CuGaGe3 (space group P3_121, No. 152) / PET-OMat-S (machine-learned potential) / shear modulus (Hill average) 21.65 GPa / Young's modulus (Hill average) 57.87 GPa / elastic constant C11 87.01 GPa / elastic constant C12 44.80 GPa / elastic constant C13 42.88 GPa / elastic constant C33 96.43 GPa
Co7Cu7Ru2 (space group P3m1, No. 156), Fe incorporated on the Co sublattice (site 6 of 7), 14.3% Fe / PBEsol / density of states within about 0.4 eV of the Fermi level 0.829 states/eV per atom / spin polarisation near the Fermi level -36.43 % / net spin moment of the cell 11.7 μB / largest spin moment on one atom 2.495 μB
CaNi4O8 (space group R-3m), S substituting for Ni (site 1 of 2), 1 in 8 / HSE06 (remark: doubtful: the run may have ended in a false, metastable or unconverged electronic or spin state) / density of states within about 0.4 eV of the Fermi level 0.168 states/eV per atom / spin polarisation near the Fermi level 22.32 %
SeTe2 (space group R3m, No. 160), free-standing 2D crystal, 1 layer / rVV10 / hole mass (harmonic mean over directions) 0.798 m_e
MoS2Se2V (space group P-6m2, No. 187), Bi incorporated on the Mo sublattice, 1 in 4 / AM05 / density of states within about 0.4 eV of the Fermi level 0.650 states/eV per atom / spin polarisation near the Fermi level -13.29 % / net spin moment of the cell 2.583 μB / largest spin moment on one atom 0.591 μB
HfSSe3Zr (space group Cm, No. 8), free-standing 2D crystal, 3 layers / SCAN (remark: doubtful) / electron affinity 5.19 eV
L12 InPt3 (space group Pm-3m, No. 221), Au incorporated on the In sublattice, 1 in 8 / HISS / density of states within about 0.4 eV of the Fermi level 0.574 states/eV per atom
Zn5S2Se3 (space group Cm), As substituting for Se (site 2 of 3), 1 in 9 / WC (remark: doubtful: it includes the strain energy of another functional's geometry) / substitution energy 2.04 eV
CuSbTe (space group Pnma, No. 62), (001)-oriented surface, 9.0 Å film / HSE06 (remark: doubtful) / work function 4.90 eV
As3La8Se5 (space group R-3m, No. 166), neutral La vacancy (next to 2 As and 4 Se), 32-atom cell / r2SCAN / density of states within about 0.4 eV of the Fermi level 0.411 states/eV per atom
Cr3Cu2S8Ta (space group R-3m, No. 166), Ni incorporated on the Cr sublattice, 1 in 6 / BEEF-vdW (remark: not the ground state) / density of states within about 0.4 eV of the Fermi level 0.323 states/eV per atom / spin polarisation near the Fermi level 23.87 % / net spin moment of the cell 15.36 μB / largest spin moment on one atom 2.891 μB
wolframite-type MoNiO4, Se incorporated on the Ni sublattice, 1 in 4 / HSE06 (remark: not the ground state) / calculated gap between filled and empty levels 1.419 eV / net spin moment of the cell 4 μB / largest spin moment on one atom 1.746 μB
Cu5Sb (space group C2/m, No. 12), (010)-oriented surface, 5.6 Å film / PBEsol / surface energy 1.26 J/m²
Fe5CoPt4 (space group Pmmm) / PET-OMat-S (machine-learned potential) / volume 13.5 Å³ per atom
Li2O (space group P42/mnm), (001) surface, 4.6 Å film / PBEsol / surface energy 1.27 J/m²
AlCrCu (space group P4/nmm, No. 129), Ga incorporated on the Al sublattice, 1 in 8 / r2SCAN / density of states within about 0.4 eV of the Fermi level 0.407 states/eV per atom
CaV2O6 (space group C2/c), (001) surface, 5.6 Å film / PBEsol / ionization potential 8.26 eV
CoFe3Ni4 (space group R3m, No. 160) / PET-OMat-S (machine-learned potential) / shear modulus (Hill average) 58.02 GPa / Young's modulus (Hill average) 120.1 GPa / elastic constant C11 194.7 GPa / elastic constant C12 23.58 GPa / elastic constant C13 -51.61 GPa / elastic constant C33 170.1 GPa
Al4BaZn3 (space group P4/mmm, No. 123), Ga incorporated on the Al sublattice, 1 in 16 / r2SCAN / substitution energy -0.10 eV
Cl6MgMn2 (space group C2/m, No. 12), neutral Mn vacancy, 36-atom cell / rVV10 (remark: not the ground state) / net spin moment of the cell 33 μB / largest spin moment on one atom 4.461 μB
NiPbTh (space group F-43m, No. 216), (110)-oriented surface, 13.9 Å film / TM (remark: doubtful: it includes the strain energy of another functional's geometry) / surface energy 1.56 J/m²
YSc2In2N5 (space group I4/mmm), (110) surface, 4.6 Å film / r2SCAN / ionization potential 3.74 eV
InO3Ta (space group C2/m, No. 12), (110)-oriented surface, 12.5 Å film / HISS (remark: doubtful: it includes the strain energy of another functional's geometry) / surface energy 0.56 J/m²
Ag5SnSe6 (space group C2/m), (010) surface, 5.8 Å film / PBEsol / work function 4.82 eV
Na2RbSe4Ta (space group I-42m, No. 121) / PBEsol / lowest optical phonon at the zone centre (negative if imaginary) 40.50 cm⁻¹
AlO3Sc perovskite, (100)-oriented surface, 5.2 Å film / HISS / ionization potential 7.51 eV
CoPd2Sc4Zn (space group R-3m, No. 166), (10-10)-oriented surface, 5.3 Å film / r2SCAN / calculated band gap 0.00 eV
Cd2SnO4 (space group Pbam), Se substituting for O (5-fold site), 1 in 16 / SevenNet-0+D3(BJ) (machine-learned potential) / substitution energy 2.82 eV
barite (BaO4S), (100)-oriented surface, 8.8 Å film / r²SCAN+D3(BJ)-ATM / surface energy 0.73 J/m²
S8SnVW2 (space group Imm2, No. 44) / HSEsol / net magnetic moment 0.09 μB per atom
CoGe4Ni7 (space group Pm, No. 6), Ag incorporated on the Ni sublattice (site 2 of 7), 1 in 14 / r²SCAN+rVV10 / substitution energy 1.78 eV
rock salt NV / SevenNet-l3i5 (machine-learned potential) / longitudinal speed of sound in a polycrystal 7.860 km/s / transverse speed of sound in a polycrystal 2.562 km/s / elastic Debye temperature 421.0 K [observed: Debye temperature 420 K (calorimetric)]